Simulation summary

Compound & Symmetry & Case & Method & Remark & Result \\
\hline
trigonal HfZrNbS$_6$ & P312 & two-dimensional crystal, layer number N = 1 & r²SCAN & - & DOS near E$_F$ (about ±0.2 eV) 0.509 states/eV per atom \\
tetragonal Sc$_2$HfIn & P4/mmm & scandium-site lutetium, substitution level 1/16 & HSE06 & - & DOS near E$_F$ (about ±0.4 eV) 0.743 states/eV per atom \\
KLi$_2$Sb & - & (010)-cut slab, about 14 Å thick, orientation given in the ordered crystal's axes, with sodium in place of the outermost lithium & r²SCAN & - & IP 2.01 eV \\
rhombohedral CdZn$_3$Sn$_2$O$_8$ & R-3m & neutral cadmium-on-tin antisite, 28-atom supercell & r²SCAN & - & net magnetic moment of the simulation cell (spin only) 2 μ_B; max. atomic spin moment m$_s$ 0.401 μ_B \\
tetragonal SrMg$_2$PtIn & I4mm & neutral strontium vacancy, 25-atom supercell, elemental reference states & SevenNet-l3i5 (machine-learned potential) & - & energy of formation 2.02 eV \\
monoclinic Cd$_4$ZnS$_4$Te & Cm & neutral cadmium vacancy (site 2 of 4), 30-atom supercell, elemental reference states & HSE06 & doubtful: it includes the strain energy of another functional's geometry & energy of formation 2.09 eV \\
cubic NbRhCo$_4$ & F-43m & neutral interstitial hydrogen, 24-atom supercell, elemental reference states & MS-B86bl & doubtful: it includes the strain energy of another functional's geometry & energy of formation 0.55 eV \\
Pd$_2$AuIn$_2$ & - & (100)-cut slab, about 11 Å thick, orientation given in the ordered crystal's axes, with tin in place of the outermost indium & r²SCAN & - & workfunction 4.53 eV \\